compound	case	theory	remark	result
amorphous SiO2 with 4.1 OH per nm²	etch step (*O)3Si(OH) + HF(g) → (*O)3SiF + H2O(g) (HF replacing OH), at a site where one Si atom starts bonded to O at 1.60, O at 1.63, O at 1.64, O at 1.64 Å, 1.45 nm² cell	r2SCAN+rVV10	this method missed its lab check on barriers; one patch of a glass that a learned potential made; one site of one small amorphous model; the surface is metastable, as it has a lower form	E_a from the adsorbed state 1.31 eV
hydroxylated m-ZrO2(001) slab carrying 7.5 bridging OH groups per square nanometre	reaction O-Ti(NMe2)3* + H2O → O-Ti(NMe2)2(OH)* + HNMe2 (co-reactant's ligand exchange; following O-H* + Ti(NMe2)4 → O-Ti(NMe2)3* + HNMe2; the grafted Ti is bonded to two O and one OH of the surface), calculated in a cell of 1.07 square nanometers	RPBE//r2SCAN+rVV10	r2SCAN+rVV10 missed its lab check on barriers; a higher saddle may lie on the way; a lower path may exist; the barrier may be largely the molecule's release from another site	activation energy E_a measured from the adsorbed state 1.60 eV; ΔE_TS (vs. separated reactants) 1.40 eV; reverse barrier from the adsorbed products 2.51 eV
H-terminated Si(110) (one H per surface Si atom)	etch step (*Si)(*SiH)2Si• + CHF3(g) → (*Si)(*SiH)2SiF + CHF2(g) (the dangling bond taking F from CHF3), computational cell spanning 1.25 nm² in the surface plane	HSE06-D3(BJ)//r2SCAN+rVV10 with a CCSD(T) cluster correction	this method missed its lab check on barriers; semilocal DFT tends to lower or remove radicals' barriers	E_a (from the adsorbed state) 1.67 eV; ΔE_TS vs. isolated reactants 1.53 eV; reverse barrier from the adsorbed products 1.94 eV; overall energy barrier (largest increase from any state to a subsequent one, including desorption) 1.67 eV
CaMgSi2O6 glass	reaction Si-O + NH3 → Si-NH2 + H-O of one molecule with one Si-O bond, one scissile bond of 1.7 Å selected for a low-lying transition state, with 5 O around the target Si and 2 Si around the leaving O, whose other bond is at 126° to it	PBE0-D3(BJ) on r2SCAN+rVV10 geometries	barely checked against measurements; a learned potential made the glass; other bonds change too; probably about 0.2 eV too low, to judge by coupled cluster on molecules; the search is unsure in glasses with a metal; includes the molecule's move from another atom, where it may react more easily	transition-state energy above the molecule's lowest state beside the bond 0.66 eV
hydroxylated hexagonal La2O3(0001), with 10.0 OH per nm²	reaction OH* + MeOH → OMe* + H2O (surface group's replacement), 1.20 nm² cell	rev-vdW-DF2//r2SCAN+rVV10	not checked against measurements; a higher saddle may lie on the way; the barrier may be largely the molecule's release from another site; the saddle covers only part of the step	E_a from the adsorbed state 0.64 eV; energy of the transition state above the separated reactants -0.32 eV; reverse barrier from the adsorbed products 0.11 eV; overall energy barrier including desorption (largest rise from any state to a later one) 0.87 eV
otherwise clean Si(001)-2×1, with one Ge atom just under the site	reaction SiH3* → SiH2* + H* (decomposition of an adsorbed fragment; the group's H moves to a surface Si atom that is three or more bonds from its site) at the two atoms of one dimer (Si-SiH3 and Si-H), 2.36 nm² cell	rev-vdW-DF2//r2SCAN+rVV10	r2SCAN+rVV10 missed its lab check on barriers; a bare dimer is flat rather than buckled in some state; a spin crossing wasn't calculated; a structure isn't fully relaxed	E_act 1.05 eV; activation energy for the back reaction 0.31 eV
otherwise H-covered Ge(110)	reaction Si3H8(g) → Si3H7* + H* (dissociative adsorption) at two bonded surface atoms (bare Ge and bare Ge), 1.36 nm² cell	rev-vdW-DF2//r2SCAN+rVV10	r2SCAN+rVV10 missed its lab check on barriers; a lower path may exist	E_a from the adsorbed state 0.94 eV; energy of the transition state above the separated reactants 0.47 eV; activation energy for the back reaction 1.88 eV; maximum uphill energy along the reaction pathway, from any state to any later one 0.94 eV
Si3N4 (amorphous, surface NH2: 4.3 nm⁻², surface NH: 4.3 nm⁻²)	etch step (*N)SiF3 + HF(g) + NH3(g) → *NH + NH3(g) + SiF4(g) (HF breaking the last Si-N back bond, with NH3 as the proton's relay; once the site has reacted with 2 HF), at the Si atom initially coordinated to three F at 1.57, 1.58 and 1.59 Å and one N at 1.68 Å, breaking the 1.68 Å bond, 1.16 nm² supercell	RPBE//r2SCAN+rVV10	r2SCAN+rVV10 missed its lab check on barriers; a higher saddle may lie on the way; a lower path may exist; its edge-sharing tetrahedra may be unusually reactive; one patch of a glass that a learned potential made; one site of one small amorphous model; the reference surface relaxed to a lower form; the surface is metastable, as it has a lower form	E_a (from the adsorbed state) 2.87 eV; ΔE_TS vs. isolated reactants 2.04 eV; reverse barrier from the adsorbed products 3.62 eV
(111)A-oriented InP with a clean 2×2 surface	reaction PH2C(CH3)3(g) → PHC(CH3)3* + H* (dissociative adsorption; PHC(CH3)3 goes to the In atom and H to the P atom) at two bonded surface atoms (bare In and bare P), cell cross-section 1.80 nm² parallel to the surface	HSE06-D3(BJ)//r2SCAN+rVV10	r2SCAN+rVV10 missed its lab check on barriers	E_a from the adsorbed state 1.16 eV; energy of the transition state above the separated reactants 0.18 eV; activation energy for the back reaction 1.05 eV
fluorine-passivated β-Ga2O3(010) with 11.6 fluorine atoms per nm²	ligand transfer F* + SiH4 → H* + SiH3F, which hands H to a top Ga atom (originally bonded to 3 F and 2 O), simulation cell with a 1.37 nm² cross-section parallel to the surface	HSE06-D3(BJ)//r2SCAN+rVV10	r2SCAN+rVV10 missed its lab check on barriers; the surface is metastable, as it has a lower form	E_a from the adsorbed state 0.41 eV; ΔE_TS (relative to the separated reactants) -0.21 eV; reverse barrier from the adsorbed products 0.87 eV; overall barrier including desorption (largest rise from any state to a later one) 0.76 eV
In2O3 glass	reaction In-O + NH3 → In-NH2 + H-O of one molecule with one In-O bond, one reaction site selected for a low transition state, bond length 2.1 Å, 5 O on the attacked In, 4 In on the leaving O, angles to that bond at O of 109°, 122° and 123°	rev-vdW-DF2 on r2SCAN+rVV10 geometries	barely checked against measurements; a learned potential made the glass; other bonds change too; probably about 0.2 eV too low, to judge by coupled cluster on molecules; the search is unsure in glasses with a metal; includes the molecule's move from another atom, where it may react more easily; leaves out any barrier to the bond's final parting	transition-state energy above the molecule's lowest state beside the bond 0.19 eV
amorphous InGaZnO4 with 6.9 OH per nm²	etch step *In + *OH + HCl(g) + H2O(g) → *In-Cl + H2O(g) + H2O(g) (HCl turning OH into H2O, with H2O as the proton's relay, with its Cl going to In), 1.16 nm² cell	r2SCAN+rVV10	not checked against measurements; a higher saddle may lie on the way; no saddle was found; one patch of a glass that a learned potential made; the barrier from the intact adsorbed state is unknown; the saddle covers only a later part of the step; the surface is metastable, as it has a lower form	energy barrier from the start of the reaction path 0.00 eV